[HSE06] Al₅Nb₃ (space group P4/mmm, tetragonal), Ga on the Al site (next to 6 Al and 6 Nb), 1 of 20 replaced: density of states within about 0.4 eV of the Fermi level = 0.342 states/eV per atom
[vdW-DF3-opt1] Y₆Ge₂SnSe₃ (space group P1̄, triclinic): density of states within about 0.4 eV of the Fermi level = 0.283 states/eV per atom
[r²SCAN] HgLi₂SiSe₄ (space group I4̄2m, tetragonal), neutral Se-site vacancy, calculated in a cell of 32 atoms: mean outward shift of the defect site's first shell of neighbours = -0.015 Å, largest shift of a host atom = 0.592 Å
[PBEsol] Ag₂Sc₂C (space group R3̄m, rhombohedral): elastic constant C33 = 162.1 GPa, elastic constant C44 = 42.63 GPa, Poisson's ratio (Hill average) = 0.322, longitudinal speed of sound in a polycrystal = 4.827 km/s, transverse speed of sound in a polycrystal = 2.472 km/s, elastic Debye temperature = 322.3 K
[PBEsol] AlAuNiZr, (101̄0) surface slab, t ≈ 11 Å, outermost Au atoms replaced with Pd: work function = 3.82 eV
[r²SCAN+D3(BJ)] Zr3VTe8 (space group R-3m) (remark: doubtful: the cells may be in different spin or electronic states, so their differences needn't come from the stated change): spin polarisation near the Fermi level = 45.52 %, largest spin moment on one atom = 1.905 μB
[HSE06] CuFe₂Zr₃ (space group P4/mmm, tetragonal): density of states within about 0.2 eV of the Fermi level = 0.425 states/eV per atom
[HSE12s+SOC] GaAl2P2Sb (space group Cm): theoretical smallest direct gap = 1.396 eV